adsorbed iridium cluster of 3 atoms on clean MgO(100), lowest form found, unreacted with the surface by DFT (PBEsol) (remark: the same calculation in r2SCAN+rVV10 missed its lab check) → average adatom–adatom binding energy per atom of the cluster, isolated-adatom reference (positive = attractive) 2.20 eV, binding energy of one atom to the rest of the adsorbed cluster, relative to an isolated adatom (positive if bound) 3.77 eV, energy per atom relative to the bulk metal 3.77 eV, Eb = (E_slab + n E_atom − E_cluster/slab)/n 4.61 eV